Computed values

Au2InAlO4 in P-3m1 was studied in DFT-HSE06, where its computed minimum direct band gap equals 3.01 eV.
Na2ZrS3 in C2/m was studied in DFT-r2SCAN, where its mass per unit volume equals 3.07 g/cm^3, its signed distance to the hull of all other phases (positive above) equals -65 meV per atom and its atomisation energy per atom equals 4.50 eV atom⁻¹.
orthorhombic perovskite GdGaO₃ was studied in DFT-r2SCAN, where its total magnetic moment per atom equals 0.0 μB per atom.
Gd₂Mo₃O₁₂ in C2/c was studied in DFT-r2SCAN, where its mass per unit volume equals 5.64 g/cm^3, its signed distance to the hull of all other phases (positive above) equals -20 meV per atom and its atomisation energy per atom equals 6.17 eV atom⁻¹. In experiments on Gd2Mo3O12 (phase not stated), the density is 4.58 g/cm³ (single crystal).
Within DFT-r2SCAN, the (110) surface of Ag2MgGaF7 in Imma is found to have a surface energy of 0.7 J/m^2.
Er₂CoAl₄Ge₂ in I4/mmm was studied in DFT-r2SCAN (remark: 4f levels left out), where its computed bandgap equals 0.0 eV.
Ti5InAl4 in P4/mmm was studied in RPBE (remark: −0.74 eV and −0.37 eV on other faces), where its ΔE_H (RPBE) equals -0.88 eV.
MgRuSn2 in Cmcm was studied in DFT-r2SCAN, where its mass per unit volume equals 7.60 g/cm^3, its signed distance to the hull of all other phases (positive above) equals 16 meV per atom, its atomisation energy per atom equals 3.79 eV atom⁻¹ and its density of states at the Fermi energy equals 0.25 per eV per atom.
Sr₈HfTi₇O₂₄ in I4mm was studied in DFT-r2SCAN, where its V/N equals 12 Å³ per atom.
Within DFT-r2SCAN, the (131) surface plane of V₅Ge in Cmmm is found to have a workfunction of 4.7 eV.
Within r2SCAN+rVV10, an Oᵢ center in Nb₂Te₃ in C2/m is found to have a binding energy (BE) of one additional O atom of 1.65 eV, a relaxation volume of one O interstitial of 12.4 Å³ and a Δμ_tot of the cell upon incorporation of a single O atom of 0.00 μ_B.
Within DFT-r2SCAN, ZnGa₃ON₃ in P1 is found to have a shear modulus of elasticity of 91 GPa and a Young's modulus E of 235 GPa.